r²SCAN predicts that orthorhombic Co<sub>5</sub>Sc<sub>12</sub>Sb [Immm] has a density of states at the Fermi level with spin-orbit coupling of 0.57 per eV per atom.
r²SCAN gives V4AlSn [Cmmm] a density of states at the Fermi level with spin-orbit coupling of 0.82 per eV per atom.
r²SCAN+rVV10 gives BaMg6Bi4 [I4/mmm] a density of states at the Fermi level with spin-orbit coupling of 0.43 per eV per atom.
r²SCAN predicts that hexagonal ZnPtZr [P-62m] has a density of states at the Fermi level with spin-orbit coupling of 0.53 per eV per atom and a binding energy per atom relative to free atoms (SOC included) of 4.97 eV atom⁻¹.